Task: estimate the r2SCAN+rVV10 result for an unsupported (100) nanosheet comprising 4 cationic layers of orthorhombic Pca21-ZrO2 (polarization along c, H2O adsorbed on both sides, 2 per side per 26 Å² surface cell) (remark: the same calculation in HSE06 missed its lab check; sensitive to the arrangement of H; the k-mesh can miss a band edge).
Answer: ionisation energy (from the bulk band edge, mean of both faces) 6.28 eV

Task: estimate the r2SCAN+rVV10 result for columnar-ordered Sc-substituted wurtzite AlN (Sc on 50% of cation sites, filled columns parallel to the c axis) (Al24Sc24N48 supercell, zero stress, monodomain) (remark: functionals disagree widely).
Answer: piezoelectric constant d33,f of a clamped film (along c) 26.02 pm/V